DFT results

Formula	Space group	Case	Theory	Remark	Result
La3P2	#166	-	r2SCAN	-	formation energy from the elements -1.41 eV per atom
Y3Sc3In2N8	#10	-	mBEEF	-	formation energy from the elements -1.41 eV per atom
Pb5SnSe4S2	#10	-	PBEsol	-	formation energy from the elements -0.51 eV per atom
MgZn4Se4Te	#44	(010) face, 8.2-Å-thick slab	r2SCAN	-	calculated bandgap energy 2.18 eV
ordered Mo0.5W1.5Sb3	#8	-	r2SCAN	-	Mo–neighbour distance averaged over the 8 closest atoms 2.796 Å; W–neighbour distance averaged over the 8 closest atoms 2.804 Å
Al2C	#164	tin substituting for aluminum (SnAl), substitution level 1/18	r2SCAN	-	average DOS within approximately ±0.4 eV of the Fermi level 0.128 states/eV per atom
TaSi2C3	#156	-	r2SCAN	-	average DOS within approximately ±0.2 eV of the Fermi level 0.437 states/eV per atom
La2MnIr4As3	P-4m2	Ge substituting for As (4-fold site), 1 in 9	PBEsol	not the ground state	average DOS within approximately ±0.4 eV of the Fermi level 0.615 states/eV per atom; spin polarization near the Fermi level 4.99 %; cell spin magnetic moment 6.155 μB; highest spin moment of any atom 2.168 μB